First-principles data

Nb2C [P-3m1], dilute Yb solute / r2SCAN meta-GGA / ΔH_sol(Yb on Nb site) 1.58 eV / E_sol(Yb_Nb) at the solubility limit 1.58 eV / volume change per Yb atom substituting for Nb 5.3 Å3